First-principles data

## hcp Ru asymmetric 70° GB (10 -6 -4 1)/(8 -6 -2 -9) with interstitial F, ML-potential energy ranking 3 of 79 (1 = lowest energy), solute loading 0.99 atoms per nm²
r2SCAN + Landauer transport results
remark: this method missed its lab check on pure metals' clean boundaries
increase in resistance-area product over the clean boundary: 0.019 fΩ m²
RA product: 0.779 fΩ m²
mean probability of electron backscattering into the (10 -6 -4 1) grain for incidence from that grain: 52.3 %
mean probability of electron backscattering into the (8 -6 -2 -9) grain for incidence from that grain: 58.0 %
conductance per area from the Landauer formula: 0.7079 ×10¹⁵ S/m²

## unpassivated silicon (100) in the p(2×2) tilted-dimer structure, C atom (in C2H5; bonded to 3 H and C) of reacted GaEt3 (split into C4H10Ga (on Si) and C2H5 (on Si)), surface coverage 0.85 nm⁻²
HSE06 ΔSCF on r2SCAN+rVV10 geometries results
remark: its lab check passed, but had no case like this; other products may be lower
C 1s XPS binding energy referred to the vacuum level of the surface before adsorption and calibrated to a single measured peak: 289.78 eV